Computed values

Crystal, Space group, Functional, Remark, E_f [eV atom⁻¹]
Cd2Hg2Se3Te, R3m, WC, doubtful: it includes the strain energy of another functional's geometry, -0.3
Mn5Ta, P-62m, HSE06, doubtful: it includes the strain energy of another functional's geometry, 0.2
cubic Ca-La-Al compound CaLaAl4, "F-43m, No. 216", LDA, -, -0.4
rhombohedral indium gallium aluminum phosphide In3GaAl3P7, "R3m, No. 160", PBEsol, -, -0.4
tetragonal strontium gold indium germanide SrAuIn2Ge, "I4mm, No. 107", PBEsol, -, -0.5
tetragonal Zn2AlPN4, "I-4, No. 82", optB88-vdW, -, -1.0
rhombohedral Ge3SnSeTe3, "R3m, No. 160", PBEsol, -, -0.2
rhombohedral Pt-Mn compound Pt3Mn4, "R3, No. 146", r2SCAN, not the ground state, -0.4
monoclinic Au3AlSbBi, "P2_1/m, No. 11", MACE-MPA-0 (machine-learned potential), -, -0.1
monoclinic Rh-Ag-Cu-Al compound RhAg2Cu2Al5, "Cm, No. 8", PET-OMat-S (machine-learned potential), -, -0.3
rhombohedral titanium gallium carbide Ti2GaC, "R3m, No. 160", RPA@r2SCAN, -, -0.8
monoclinic C10H10Cl4N2Pt, "C2/m, No. 12", PET-MAD-S 1.6+D3(BJ) (machine-learned potential), -, -0.2
rhombohedral lead zinc sulfide Pb4ZnS5, "R-3m, No. 166", PBEsol, -, -0.5
trigonal barium strontium rhodium oxide Ba3SrRh2O8, "P-3m1, No. 164", MS-PBEl, doubtful: it includes the strain energy of another functional's geometry, -1.7
tetragonal lanthanum manganese iridium arsenide La2MnIr3As4, "P-4m2, No. 115", HSE06, doubtful: it includes the strain energy of another functional's geometry, -1.0
Pb3Cd2Sn3S8, Cm, PET-OMAD-S (machine-learned potential), -, -0.5